DFT results

Within LC-ωPBE-D3(BJ)/SMD//B3LYP-D4 with no outer waters and a literature proton hydration energy, the aqueous equilibrium [Co(C3H4N2)(H2O)5]³⁺ ⇌ [Co(C3H4N2)(OH)(H2O)4]²⁺ + H⁺ (ligand, in any protonation state: imidazole) (remark: the same calculation in ωB97M-V/SMD missed its lab check; the method's mean absolute error on like measurements is 4.1 log units; a species may have a lower form) is found to have a pKa at 25 °C of -3.0.
Within r²SCAN-D4/SMD//B3LYP-D4 with 12 explicit outer waters, the solution-phase equilibrium [Fe(C3H3O4)(H2O)5]⁺ ⇄ [Fe(C3H2O4)(H2O)4] + H⁺ + H2O (solvent: water) (ligand, in any protonation state: malonate) (remark: the same calculation in ωB97M-V/SMD missed its lab check; the method's mean absolute error on like measurements is 2.6 log units) is found to have a pKa at 25 °C of -0.5.